Calculated properties

crystal	symmetry	system	method	remark	result
amorphous phase of In-Ga-Zn-O with 2:3:1 cation stoichiometry	-	In atom (bonded to 6 O; 3.55 Å from the defect) at interstitial H (charge -1; as a hydroxyl; nearest metals Ga at 2.5 Å, In at 2.7 Å, Ga at 2.9 Å, In at 2.9 Å and Ga at 3.1 Å)	DFT (r2SCAN)	such values missed their lab check, which had only other elements; a learned potential made the glass; metals trap two of the electrons, and in HSE06 such forms are almost never as stable as charge +1	¹¹⁵In quadrupole coupling C_Q (eQV_zz/h) -310 MHz; quadrupolar asymmetry parameter ηQ 0.54
interstitial H near the interface of SiO2 on Si0.75Ge0.25(110) strained to Si	-	4.3 Å into the amorphous SiO2 from interface 1, bonded to 1 Si at charge +1, bonded to 1 Si at charge -1	hybrid DFT (HSE06)	one site in one model	total spin magnetic moment (q = 0) 1 μ_B; IAO partial charge on H (charge state 0) 0.02 e; highest Hirshfeld atomic spin density, on H, q = 0 0.80 μ_B
polar Pca2₁ phase of HfO2 with 6.25 cat.% Y and compensating vacancies on 1.56% of O sites	-	in-plane lattice fixed to the polar phase's (001) plane at +3% biaxial strain, most stable orientation of this phase, one Hf30Y2O63 special quasirandom structure	DFT-LDA	not checked against measurements	energy above the polar Pca2_1 film -25.1 meV per formula unit
amorphous phase of In-Ga-Zn-O with 10:1:1 cation stoichiometry	-	H atom (of a hydroxyl; nearest O at 0.968 and 2.57 Å; its O has Zn at 2.02 Å (which has 4 O), In at 2.31 Å (6 O), In at 2.33 Å (6 O)) at an O vacancy holding two H (charge +2; as one H on metal and a hydroxyl; the missing O was bonded to 2 Ga and 1 Zn; nearest metals Ga at 1.8 Å, Zn at 1.9 Å, Ga at 2.8 Å, Ga at 3.2 Å and In at 3.5 Å)	LAK on r²SCAN geometries	such values missed their lab check, which had only other elements; a learned potential made the glass	²H quadrupole coupling constant C_Q 0.298 MHz; quadrupolar asymmetry parameter ηQ 0.02
amorphous phase of In-Ga-Zn-O with 1:3:2 cation stoichiometry	-	Ga atom (neighbours O at 1.89, 1.95, 2.01 and 2.14 Å; H at 1.58 Å; nearest metal Ga at 2.81 Å; 1.58 Å from the defect) at an O vacancy with one H 3.6 Å away (charge -1; as H on metal; the missing O was bonded to 1 Ga and 3 Zn; the metals nearest to the vacant site are Zn at 1.2 Å, Ga at 1.6 Å, Zn at 2.4 Å, Ga at 3.0 Å and Ga at 3.5 Å)	r²SCAN ΔSCF	not checked against measurements; a learned potential made the glass; metals trap two of the electrons, and in HSE06 such forms are almost never as stable as charge +1; without the cell's charged background, about 0.2 eV higher per unit of positive charge	ΔBE(Ga 2p) relative to the Ga mean in the defect-free film -0.07 eV
SiMe3(NMe2) adsorbed on bare Ni(100)	-	coverage 1.04 per nm², intact	r²SCAN+rVV10	-	shortest interfacial N-Ni bond, adsorbate N to substrate Ni 2.10 Å; largest change in Si-N bond length on adsorption 0.086 Å; largest change in C-N bond length on adsorption 0.030 Å; largest change in C-H bond length on adsorption 0.015 Å
amorphous phase of In-Ga-Zn-O with 1:2:1 cation stoichiometry	-	O atom (bonded to 1 Ga and 2 Zn at 1.82 to 1.93 Å) (the higher in coupling of 2 such), quenched sample no. 6, free of defects	HSE06 on r²SCAN geometries	such values missed their lab check; a learned potential made the glass	¹⁷O quadrupole coupling constant (C_Q) 5.98 MHz
rutile TiO2	P4_2/mnm	oxygen vacancy, net magnetization 0 μB (q = +2), 1 μB (q = +1)	hybrid DFT (HSE06)	depends on the cell's size	(+/2+) defect level above the top of the valence band 3.05 eV; (+/2+) defect level below the bottom of the conduction band 0.37 eV
protolysis reaction HfCl4(g) + CH3C(O)OH(g) → Hf(CH3C(O)O)Cl3(g) + HCl(g)	-	-	CCSD(T)//ωB97X-D3(BJ)	the same calculation in ωB97M-V missed its lab check on activation energies; its basis overbinds saddles with such heavy atoms, so the barrier is probably too low	enthalpy of the singlet transition state relative to the separated reactants at 298 K -13.5 kJ mol⁻¹
dissociation of adsorbed TiBr into adsorbed Ti and Br on the Al-terminated Al3Ti(110) surface precovered with 5.7 Al(CH3) per nm²	-	1.4 nm² surface supercell	RPBE//rev-vdW-DF2	the layer rearranges into a lower form than its reference; an adsorbed state may be short-lived; the layer has a lower arrangement that the search missed; the barrier may be too high, as the path starts above the reactants' lowest state; the saddle has no imaginary mode on a rigid slab; counts from the reactant's rearranged layer; the top may be too high, as its layer is in a higher form than the reactant's; the search may have missed a lower arrangement of the layer	Ea,rev (from separately adsorbed products) 1.19 eV
N-substituted 4H-SiC (P63mc, dopant concentration 3.8×10²⁰ cm⁻³, 0.781% of Si positions)	-	ordered neutral k-site dopants, 4 C neighbors, undoped-host lattice (r2SCAN), site sym. m, w/o SOC	LAK on r²SCAN geometries	not checked against measurements; another form is close in energy, and other methods may prefer it	root-mean-square matrix element for electron scattering by dopants, multiplied by the cell volume, at wavevector transfer 1.18 Å⁻¹ and 0.00 eV from the band edge 60 eV Å³
gas-phase dissociative electron attachment e⁻ + Si(OMe)3(dmp) → Si(OMe)3 + dmp⁻	-	dmp: 3-dimethylaminopropyl	PBE0-D3(BJ)//ωB97X-D3(BJ)	not checked against measurements	minimum energy thermochemically required for the reaction at 0 K 3.95 eV